Calculations on one Kr atom in H-containing amorphous SiBCN (8 at.% H, simulated as Si₂₈B₂₄N₅₄C₈H₁₀) (bottleneck in one cell, ring of 3 Si + 4 B + 1 C + 6 N, center 1.44 Å from the closest atom of the pristine glass, closest contact d(Kr–H) = 2.46 Å) with transition-state theory on r2SCAN+rVV10 (remark: not checked against measurements; the glass is a bond-switching model; bonds of the glass change; uncertain by an order of magnitude or more; a real film may be far more permeable) yield a log10 of that cell's dilute-gas permeability in mol/(m s Pa) at 200 °C of -50.6 and a log10 of that cell's dilute-gas permeability in mol/(m s Pa) at 400 °C of -39.8.
With r2SCAN, we obtain for layered hexagonal (held flat) Ga0.75Sc0.25N with compensating vacancies on 2.08% of the cation sites and compensating vacancies on 2.08% of the N sites (zero pressure, one Ga₃₅Sc₁₂N₄₇ SQS) an a-axis length of 3.419 Å and a lattice constant c of 4.607 Å.
With HSE06-D3(BJ)//r2SCAN+rVV10, we obtain for the reaction O-[C3H9Si]* + MoCp2H2 → O-MoH(C5H5)2* + [C3H9Si]H (MoCp2H2 = bis(cyclopentadienyl)dihydridomolybdenum) at a full inhibitor layer of (dimethylamino)trimethylsilane (bound by SiMe3(NMe2) + H* → SiC3H9* + C2H7N; 2.7 per nm²) on non-crystalline Al₂O₃ with 7.2 surface OH groups per square nanometer (slab cell with a surface area of 1.11 nm²) (remark: not checked against measurements; from a constrained structure, not a true saddle; one patch of a glass that a learned potential made; the slab has a lower form) a ΔE‡ relative to the separated reactants of 2.92 eV and a transition-state energy relative to the adsorbed state of 3.66 eV.
With detailed balance with unit sticking on optB88-vdW//rev-vdW-DF2, we obtain for HCl adsorbed on Ni(111) (remark: the same calculation in rev-vdW-DF2 missed its lab check on binding energies) a log10 k_des (s⁻¹) at 200 °C of 11.0, a log10 k_des (s⁻¹) at 300 °C of 11.4 and a log10 k_des (s⁻¹) at 400 °C of 11.6.